Computed values

DD-PBE0 on HSE06 geometries predicts that Al on Ti's site next to F on O's site in rutile TiO2 in P42/mnm (charge -1, spin 1/2, about C1 symmetry, nucleus: Al with 5 O at 1.87 to 1.95 Å and 1 F at 1.91 Å, part of the defect, 3.48 Å from the atom with the most spin) has a quadrupole coupling eQVzz/h of ²⁷Al of -4.77 MHz and a net spin on the atom (in its Voronoi cell) of 0.000 electrons.
r2SCAN on r2SCAN+rVV10 geometries gives 2H-phase WSe2 (P63/mmc) with 4.17% Sn-for-W substitution (dopant concentration 6.7×10²⁰ cm⁻³) (bulk layered crystal, neutral dopants (q = 0) in a periodic array, cell vectors fixed at the undoped r2SCAN+rVV10 lattice, site symmetry -6m2, no spin-orbit interaction) (remark: not checked against measurements; another form is close in energy, and other methods may prefer it) a shift on doping of the lowest level into which the conduction band edge splits (minority spin) of -0.112 eV, a spectral weight of the lowest level into which the conduction band edge splits (minority spin) of 28 %, a shift on doping of the second-lowest level into which the conduction band edge splits (minority spin) of 0.025 eV, a spectral weight of the second-lowest level into which the conduction band edge splits (minority spin) of 34 %, a shift on doping of the third-lowest level into which the conduction band edge splits (minority spin) of 0.273 eV and a spectral weight of the third-lowest level into which the conduction band edge splits (minority spin) of 16 %.
DFT (PBEsol) gives a single Ru adatom on a pseudomorphic monolayer Ru film on W(110) (remark: the clean slab's structure differs between functionals; the added element's arrangement is assumed) a distance to the nearest Ru atom (at its lowest site) of 2.36 Å, a height above the clean surface's outermost atom (at its lowest site) of 1.22 Å, a Bader charge (at its lowest site) of -0.14 e and a magnitude of its Hirshfeld spin moment (at its lowest site) of 0.00 μB.
r2SCAN ΔSCF on r2SCAN+rVV10 geometries predicts that a C atom (bonded to 3 H and N; C-N 1.46 Å) of intact adsorbed Sn(NMe2)4 on clean m-ZrO2(-111) (adsorbate coverage of 0.75 per nm²) (remark: not checked against measurements) has a core-level C 1s binding-energy shift (relative to C bonded to 3 H and N in gaseous Sn(NMe2)4) of -0.28 eV, an initial-state part of the C 1s shift (relative to C bonded to 3 H and N in gaseous Sn(NMe2)4) of 1.16 eV and a final-state (screening) part of the C 1s shift (relative to C bonded to 3 H and N in gaseous Sn(NMe2)4) of -1.44 eV.
ωB97M-V/SMD//B3LYP-D4 gives the first transition state in the aqueous cleavage of the Si-O bond of Si(OH)3-OSn(OH)3 (a cluster model of a silicate of Sn) by OH⁻ (3 further explicit waters, etchant at 1 mol/L, associative path; at this point: Si-O forms and H transfer) a Si-O Wiberg bond order (bond to the leaving group) of 0.59, an intrinsic atomic orbital charge on the central Si of 1.88 e, an intrinsic atomic orbital charge on the leaving O of -0.85 e and a Si-O Wiberg bond order (forming bond) of 0.43.
r2SCAN on HSE06 geometries predicts that an Al–Si defect pair (Al_Si–Si_Hf) in hafnon (HfSiO4) (charge -2, spin 1/2, about C1 symmetry, nucleus: Hf with 8 O at 2.07 to 2.25 Å, 3.15 Å from the atom with the most spin) has a net spin on the atom (in its Voronoi cell) of 0.002 electrons.
LDA on r2SCAN+rVV10 geometries gives Fe on the Hf sublattice at the 180° domain boundary on (010) in polar orthorhombic Hf0.5Zr0.5O2 (Pca2_1, No. 29) (Pbca-like wall with tetragonal mode reversed and polar layers in registry, layered cation order along c, q = -1, defect at (0, 0, 0) in the nonpolar parent cell, one defect per 53 Å² of wall, wall motion with O passing through the cation plane) (remark: not checked against measurements; uncorrected for its images' field, which can attract the wall) a barrier for the wall to step through the defect (easier direction) of 0.772 eV, a barrier for the wall to step through the defect (harder direction) of 0.790 eV, a highest overall climb for the wall to pass the defect (easier direction) of 0.811 eV and a highest overall climb for the wall to pass the defect (harder direction) of 0.812 eV.
r2SCAN with HSE06 band edges predicts that Si at the Sb position in ordered AlSb0.125As0.875 in F-43m (ordered phase of the alloy, optimal growth conditions for incorporation, chemical potentials of 0 eV (Si) and -0.54 eV (Sb) relative to their elemental references) (remark: not checked against measurements) has a formation energy with Fermi level at valence band top (charge 0) of 1.15 eV, a formation energy with Fermi level at valence band top (charge -1) of 1.32 eV and a formation energy with Fermi level in mid gap of 0.50 eV.
r2SCAN meta-GGA gives an extra Ir atom in amorphous Y2O3 (charge +3, mean over cells' lowest sites) (remark: this method missed its lab check; a learned potential made the glass) a distance from Ir to its nearest atom of 1.98 Å.
r2SCAN+rVV10//rev-vdW-DF2 predicts that the reaction Ru(CH2CHCHCH2)(PhEt)* → Ru(CH2CHCHCH2)* + PhEt* on Ru(0001) precovered with 10.1 H per nm² (1.59 nm² cell, PhEt: ethylbenzene) (remark: the same calculation in rev-vdW-DF2 missed its lab check on clean surfaces' barriers; the search may have missed a lower arrangement of the layer; the clean surface was searched harder than the layer) has an energy of the transition state less that on the clean surface, both relative to the gas of 0.73 eV.
HSE06 ΔSCF predicts that an O atom (bonded to 1 Al at 1.88 Å, 1 Ga at 1.90 Å and 2 Zn at 2.01 to 2.06 Å; 0.2 Å into the amorphous Al2O3 from the interface) in a stack of amorphous Al2O3/amorphous InGaZn4O7 heterostructure (remark: atoms' shifts narrowly missed their lab check; one small model of the interface) has a core-level O 1s binding-energy shift (relative to the mean line inside the amorphous Al2O3) of 0.43 eV.
r2SCAN meta-GGA gives In2O3 (Ia-3) doped with antimony to 4.8×10²⁰ cm⁻³ (1.56% of the indium sites) (neutral dopant in a periodic supercell, site coordinated by 6 O, undoped r2SCAN lattice parameters, without SOC) (remark: not checked against measurements) a shift of the valence band edge on doping (aligned at the host's cores) of -0.017 eV, a spectral weight kept by the valence band edge of 92 %, a share of the valence band edge on Sb of 0.0 %, a shift of the conduction band edge on doping (aligned at the host's cores) of -0.116 eV, a spectral weight kept by the conduction band edge of 97 % and a share of the conduction band edge on Sb of 2.4 %.